We ran PBEsol on rhombohedral MgAl2NbO6 (R32, #155) and found that its ΔHf is -2.72 eV atom⁻¹.